| crystal | space group | case | functional | remark | result |
|---|---|---|---|---|---|
| Fm3̄m hafnium carbide (100) on top of R3̄m silver indium oxide (011̄2) | - | - | r2SCAN+rVV10 with HSE06 band edges | this method failed a lab check: a barrier's change between two metals on one substrate | electron barrier -0.0224 eV; hole barrier 1.64 eV |
| P6₃/mmc magnesium (101̄1)/F4̄3m TiPtGe (110) stack | - | - | r2SCAN+rVV10 | this method failed a lab check: work of separation | work of separation 2.38 J/m² |
| film of titanium nitride on gallium arsenide (110) | - | - | r²SCAN | - | interface energy 1.77 J/m² |
| P6₃/mmc titanium (0001)/R3c BiAlO₃ (112̄0) stack | - | - | r2SCAN+rVV10 | this method failed a lab check: work of separation | work of separation 4.60 J/m² |
| Cmc2₁ rubidium trisulfide (010)/Pm3̄m strontium titanate (100) heterointerface | - | - | r2SCAN+rVV10 with HSE06 band edges | - | valence offset (film less substrate) 1.60 eV; conduction offset (film less substrate) 0.658 eV |
| Pm3̄n niobium-germanium (100)/Pnma Sr₂Sn (100) stack | - | - | r2SCAN+rVV10 | this method failed a lab check: work of separation | work of separation 1.69 J/m² |
| ZrFe6Ga6 | Immm | (001) surface | r²SCAN | - | surface energy 1.80 J/m2 |
| Fm3̄m niobium carbide (100)/Pnma beryllium aluminate (010) stack | - | - | r2SCAN+rVV10 | this method failed a lab check: work of separation | work of separation 1.41 J/m² |